Computed values

Within transition-state theory on ωB97M-V//r²SCAN+rVV10, the reaction H2(g) + Cl* → H* + HCl(g) (exchange with a surface group; the two bonds swap partners) at a surface Ge atom next to Ge on Cl-covered Si(001)-2×1 (2.36 nm² simulation cell) (remark: not checked against measurements) is found to have a lg(r/s⁻¹) per free surface site, gas → TS, 1 Torr, 400 °C of -9.6, a lg(r/s⁻¹) per free surface site, gas → TS, 1 Torr, 600 °C of -6.4, a lg(r/s⁻¹) per free surface site, gas → TS, 1 Torr, 800 °C of -4.4 and a lg(r/s⁻¹) per free surface site, gas → TS, 1 Torr, 1000 °C of -3.0.
Within transition-state theory on HSE06-D3(BJ)//r²SCAN+rVV10, the reaction SiH3CH3(g) → SiH2CH3* + H* (dissociative adsorption) at the two atoms of one dimer (bare Ge and bare Ge) on clean germanium (001) surface with a 2×1 reconstruction (2.56 nm² simulation cell) (remark: r2SCAN+rVV10 missed its lab check on barriers) is found to have a lg(r/s⁻¹) per free surface site, gas → TS, 1 Torr, 300 °C of 0.9, a lg(r/s⁻¹) per free surface site, gas → TS, 1 Torr, 400 °C of 1.1, a lg(r/s⁻¹) per free surface site, gas → TS, 1 Torr, 500 °C of 1.2, a log10 of the rate constant in s⁻¹ from the adsorbed state at 300 °C of 6.2, a log10 of the rate constant in s⁻¹ from the adsorbed state at 400 °C of 7.1 and a log10 of the rate constant in s⁻¹ from the adsorbed state at 500 °C of 7.8.
The reaction SiH3Cl(g) → SiH2Cl* + H* (dissociative adsorption) at two neighbouring rebonded atoms at a step's foot (bare Si and bare Si) on clean Si(001)-(2×1) with rebonded SB steps (4.73 nm² simulation cell) was studied in transition-state theory on rev-vdW-DF2//r²SCAN+rVV10 (remark: r2SCAN+rVV10 missed its lab check on barriers; the steps were kept buckled, though a level form with spins is lower in some methods), where its lg(r/s⁻¹) per free surface site, gas → TS, 1 Torr, 400 °C equals 3.9, its lg(r/s⁻¹) per free surface site, gas → TS, 1 Torr, 600 °C equals 3.5, its lg(r/s⁻¹) per free surface site, gas → TS, 1 Torr, 800 °C equals 3.3, its lg(r/s⁻¹) per free surface site, gas → TS, 1 Torr, 1000 °C equals 3.2, its log10 of the rate constant in s⁻¹ from the adsorbed state at 400 °C equals 10.9 and its log10 of the rate constant in s⁻¹ from the adsorbed state at 600 °C equals 11.1.
The reaction Si2H6(g) → Si2H5* + H* (dissociative adsorption) at the two atoms of one dimer (bare Si and bare Si) on clean, fully strained Si₀.₂₅Ge₀.₇₅(001)-2×1, lattice-matched in plane to Si (strain −3.0%) (2.36 nm² simulation cell) was studied in transition-state theory on RPBE//r²SCAN+rVV10 (remark: r2SCAN+rVV10 missed its lab check on barriers; one random arrangement of the alloy), where its lg(r/s⁻¹) per free surface site, gas → TS, 1 Torr, 300 °C equals -2.5, its lg(r/s⁻¹) per free surface site, gas → TS, 1 Torr, 400 °C equals -1.9 and its lg(r/s⁻¹) per free surface site, gas → TS, 1 Torr, 500 °C equals -1.4.
The etch step (*N)ZrF3 + H2O(g) → *NH + ZrF3(OH)(g) (H2O breaking the last Zr-N back bond; once the site has reacted with 2 HF; Zr in place of the reacting Si atom; the site also has a dative bond to *NH2) on β-Si₃N₄(0001) (NH₂: 6.0 nm⁻², NH: 6.0 nm⁻²) (lateral cell size: 1.50 nm²) was studied in transition-state theory on HSE06-D3(BJ)//r²SCAN+rVV10 (remark: r2SCAN+rVV10 missed its lab check on barriers; the products lie above the transition state), where its common logarithm of the rate in s⁻¹ per empty site for crossing the barrier from the gas at 1 Torr and 25 °C equals -1.2, its common logarithm of the rate in s⁻¹ per empty site for crossing the barrier from the gas at 1 Torr and 250 °C equals -0.2, its common logarithm of the rate in s⁻¹ per empty site for crossing the barrier from the gas at 1 Torr and 600 °C equals 0.4, its log10 of the rate constant in s⁻¹ for reaction from the adsorbed state at 25 °C equals 4.0, its log10 of the rate constant in s⁻¹ for reaction from the adsorbed state at 250 °C equals 7.6 and its log10 of the rate constant in s⁻¹ for reaction from the adsorbed state at 600 °C equals 9.5.
Within transition-state theory on rev-vdW-DF2//r²SCAN+rVV10, the reaction H2O → OH* + H* (dissociative adsorption) on 0.25 ML O(hcp)/Ru(0001) in the (2×2) phase (1.01 nm² simulation cell) (remark: r2SCAN+rVV10 missed its lab check on barriers) is found to have a lg(r/s⁻¹) per free surface site, gas → TS, 1 Torr, 100 °C of 4.3, a lg(r/s⁻¹) per free surface site, gas → TS, 1 Torr, 200 °C of 3.9, a lg(r/s⁻¹) per free surface site, gas → TS, 1 Torr, 300 °C of 3.7, a lg(r/s⁻¹) per free surface site, gas → TS, 1 Torr, 400 °C of 3.6, a log10 of the rate constant in s⁻¹ from the adsorbed state at 100 °C of 4.4 and a log10 of the rate constant in s⁻¹ from the adsorbed state at 200 °C of 6.1.
The reaction H(g) + H* → H2(g) (abstraction by a radical) at a surface C atom at a step's edge on H-covered 4H-SiC(0001) with bilayer steps (2.62 nm² cell) was studied in transition-state theory on RPBE//r²SCAN+rVV10 (remark: r2SCAN+rVV10 missed its lab check on barriers), where its lg(r/s⁻¹) per free surface site, gas → TS, 1 Torr, 1100 °C equals 4.7, its lg(r/s⁻¹) per free surface site, gas → TS, 1 Torr, 1350 °C equals 4.8 and its lg(r/s⁻¹) per free surface site, gas → TS, 1 Torr, 1600 °C equals 4.9.
Within transition-state theory on HSE06-D3(BJ)//r²SCAN+rVV10, the etch step (*O)SiF3 + CF2(g) → SiF3-CF2-*O (CF2 inserting into the Si-O back bond; once the site has reacted with 2 HF) on α-cristobalite SiO2(101) with 4.9 single silanols per nm² (1.63 nm² cell) (remark: r2SCAN+rVV10 missed its lab check on barriers) is found to have a common logarithm of the rate in s⁻¹ per empty site for crossing the barrier from the gas at 1 Torr and 25 °C of -10.2, a common logarithm of the rate in s⁻¹ per empty site for crossing the barrier from the gas at 1 Torr and 250 °C of -5.9, a common logarithm of the rate in s⁻¹ per empty site for crossing the barrier from the gas at 1 Torr and 600 °C of -3.4, a log10 of the rate constant in s⁻¹ for reaction from the adsorbed state at 25 °C of -3.7, a log10 of the rate constant in s⁻¹ for reaction from the adsorbed state at 250 °C of 2.5 and a log10 of the rate constant in s⁻¹ for reaction from the adsorbed state at 600 °C of 5.8.
Within transition-state theory on HSE06-D3(BJ)//r²SCAN+rVV10, the etch step F2(g) → F (on 1 O) + F (on 1 Ti) (F2 breaking its F-F bond) on clean rutile TiO₂(110) surface (in-plane supercell area: 1.15 nm2) (remark: not checked against measurements; a barrierless path may exist; sensitive to the slab's thickness) is found to have a log10 of the pseudo-first-order rate constant in s⁻¹ per free site, from the gas at 1 Torr and 25 °C of 2.2, a log10 of the pseudo-first-order rate constant in s⁻¹ per free site, from the gas at 1 Torr and 250 °C of 2.6, a log10 of the pseudo-first-order rate constant in s⁻¹ per free site, from the gas at 1 Torr and 600 °C of 2.9 and a log10 of the rate constant (s⁻¹) from the adsorbed state at 25 °C of 9.4.
The ligand transfer F* + SiCl(CH3)3 → Cl* + SiF(CH3)3, which hands Cl to the added Al atom (originally bonded to 5 F) on alpha-AlF₃ (011̄2) slab with one surplus AlF₃ formula unit on the surface (in-plane supercell area: 1.92 nm2) was studied in transition-state theory on RPBE//r²SCAN+rVV10 (remark: r2SCAN+rVV10 missed its lab check on barriers; the barrier may be largely the molecule's release from another site), where its log10 of the pseudo-first-order rate constant in s⁻¹ per free site, from the gas at 1 Torr and 150 °C equals -15.2, its log10 of the pseudo-first-order rate constant in s⁻¹ per free site, from the gas at 1 Torr and 250 °C equals -12.1 and its log10 of the pseudo-first-order rate constant in s⁻¹ per free site, from the gas at 1 Torr and 350 °C equals -10.0.
Within transition-state theory on RPBE//r²SCAN+rVV10, the etch step *ZnBr + HBr(g) → *ZnBr-Br + H (on 1 O) (HBr splitting its H-Br bond; once the site has reacted with 1 HBr) on adsorbate-free amorphous InGaZnO₄ (at a site with one Zn that starts bonded to O at 1.95, O at 2.03, O at 2.04 and Br at 2.41 Å, 1.16 nm² cell) (remark: not checked against measurements; a barrierless path may exist; one patch of a glass that a learned potential made) is found to have a common logarithm of the rate in s⁻¹ per empty site for crossing the barrier from the gas at 1 Torr and 600 °C of 1.1.